Calculated properties

With DFT-r2SCAN, we obtain for GeS$_{2}$ (I$\bar{4}$2d) a shear modulus μ of 16 GPa and an E of 40 GPa. In the lab, GeS2 (amorphous) shows a shear modulus of 6.06 GPa (glass, listed for glass transition range) and a Young's modulus of 20 GPa.

With DFT-r2SCAN, we obtain for NaHg$_{4}$SbTe$_{3}$ (P$\bar{4}$3m) a shear modulus μ of 16 GPa and an E of 41 GPa.

Calculations on BCN (P2/m) with DFT-r2SCAN yield a shear modulus μ of 442 GPa and an E of 967 GPa.

Calculations on BeB$_{2}$C$_{2}$ (Pnnm) with DFT-r2SCAN yield a shear modulus μ of 244.6 GPa and an E of 568 GPa.

Calculations on Co6Ni5Zn (P4/mmm) with DFT-PBEsol yield a shear modulus μ of 106 GPa and an E of 275 GPa.

Calculations on Li$_{22}$Co$_{11}$O$_{20}$F$_{4}$ (C2) with r2SCAN+U yield a shear modulus μ of 54 GPa and an E of 138 GPa.

With DFT-r2SCAN, we obtain for Y$_{2}$Zr$_{2}$O$_{7}$ (Amm2) a shear modulus μ of 71 GPa and an E of 190 GPa.

With DFT-PBEsol, we obtain for MgTi$_{2}$VN$_{4}$ (I$\bar{4}$m2) a shear modulus μ of 202 GPa and an E of 484 GPa.

Calculations on SrTiIrO6 (P312) with DFT-r2SCAN yield a shear modulus μ of 44 GPa and an E of 115 GPa.

With r2SCAN+rVV10, we obtain for Cs$_{3}$RbPb$_{2}$Sn$_{2}$ (Cc) a shear modulus μ of 5 GPa and an E of 13 GPa.

With DFT-r2SCAN, we obtain for VCoB$_{4}$ (R3m) a shear modulus μ of 204 GPa and an E of 491 GPa.

With DFT-r2SCAN, we obtain for CuGaSe$_{2}$ (P$\bar{4}$m2) a shear modulus μ of 32 GPa and an E of 83 GPa.

With r2SCAN+U, we obtain for Ni$_{3}$(PO$_{4}$)$_{2}$ (Cmce) a shear modulus μ of 88 GPa and an E of 225 GPa.

With DFT-r2SCAN, we obtain for TiIrZn (P$\bar{3}$m1) a shear modulus μ of 60 GPa and an E of 164 GPa.

With DFT-r2SCAN, we obtain for Cu3Ti2TaO8 (C2) a shear modulus μ of 34 GPa and an E of 92 GPa.

With DFT-r2SCAN, we obtain for TaVS6 (P-1) a shear modulus μ of 21 GPa and an E of 53 GPa.

With r2SCAN+rVV10, we obtain for Bi$_{2}$Sn$_{3}$Se$_{3}$ (Pm$\bar{3}$m) a shear modulus μ of 25 GPa and an E of 65 GPa.

With r2SCAN+rVV10, we obtain for Cu$_{2}$CdGeTe$_{4}$ (I$\bar{4}$2m) a shear modulus μ of 23 GPa and an E of 59 GPa.

With r2SCAN+U+rVV10, we obtain for Cu4O3 (I41/amd) a shear modulus μ of 20 GPa and an E of 57 GPa.

With r2SCAN+rVV10, we obtain for P2S5 (C2) a shear modulus μ of 14 GPa and an E of 33 GPa.

With DFT-r2SCAN, we obtain for Ti$_{9}$SnSi$_{2}$C$_{6}$ (P$\bar{3}$m1) a shear modulus μ of 124 GPa and an E of 303 GPa.

With DFT-r2SCAN, we obtain for Fe7Al8 (Cmmm) a shear modulus μ of 70 GPa and an E of 172 GPa.

Calculations on CrTiO$_{4}$ (I4$_{1}$/a) with r2SCAN+U yield a shear modulus μ of 117 GPa and an E of 303 GPa.

With DFT-r2SCAN, we obtain for ScBeAlC$_{2}$ (P3m1) a shear modulus μ of 158 GPa and an E of 369 GPa.

Calculations on B2As (Fddd) with r2SCAN+rVV10 yield a shear modulus μ of 56 GPa and an E of 132 GPa.

With DFT-r2SCAN, we obtain for Mn14CoGe (Pm-3m) a shear modulus μ of 47 GPa and an E of 118 GPa.

Calculations on Cs$_{8}$AuTl$_{6}$In$_{5}$ (R$\bar{3}$c) with r2SCAN+rVV10 yield a shear modulus μ of 8 GPa and an E of 20 GPa.

Calculations on MoSi (Pm$\bar{3}$m) with DFT-r2SCAN yield a shear modulus μ of 58.3 GPa and an E of 161 GPa.

With r2SCAN+rVV10, we obtain for Th$_{2}$TeS (P6$_{3}$/mmc) a shear modulus μ of 32 GPa and an E of 86 GPa.

Calculations on AgSbS$_{2}$ (P4$_{1}$22) with DFT-r2SCAN yield a shear modulus μ of 15 GPa and an E of 40 GPa.

Calculations on YFe3Si2 (P63/mmc) with DFT-r2SCAN yield a shear modulus μ of 78 GPa and an E of 194 GPa.

Calculations on Mo$_{2}$MnAlGe$_{5}$ (C2) with DFT-PBEsol yield a shear modulus μ of 114 GPa and an E of 281 GPa.